Simulation summary

* the reaction Ir(MeCp)(cod)* → Ir(cod)* + (MeCp)* on Ir(111) precovered with 7.4 O per nm², 1.61 nm² cell, cod: 1,5-cyclooctadiene: RPBE//rev-vdW-DF2 (remark: DFT didn't follow the whole path; it binds differently on the clean surface; the clean surface's value is doubtful) transition-state destabilization relative to the clean surface, both energies referenced to the gas (positive = less stable) 0.33 eV
* reaction Ru(dmbd)(CO)3* → Ru(CH3C(CH2)C(CH2)CH2)(CO)3* + H* on Ru(10-15) precovered with 1.2 dmbd per nm², 1.69 nm² cell, dmbd: 2,3-dimethylbutadiene: r2SCAN+rVV10//rev-vdW-DF2 (remark: the same calculation in rev-vdW-DF2 missed its lab check on clean surfaces' barriers; the clean surface was searched harder than the layer; it binds differently on the clean surface) transition-state destabilization relative to the clean surface, both energies referenced to the gas (positive = less stable) 1.08 eV
* reaction Rh(Me-amd)(CO)2* → Rh(Me-amd)(CO)* + CO* on Rh(111) precovered with 11.4 Al per nm², 1.57 nm² cell, Me-amd: N,N'-dimethylacetamidinate: RPBE//rev-vdW-DF2 (remark: the layer has a lower arrangement that the search missed; the barrier may be far too high, as the path may not begin at the reactant's lowest pose; the surface itself rearranges; the search may have missed a lower arrangement of the layer; only an estimate, as no saddle converged; it binds differently on the clean surface) transition-state destabilization relative to the clean surface, both energies referenced to the gas (positive = less stable) -0.45 eV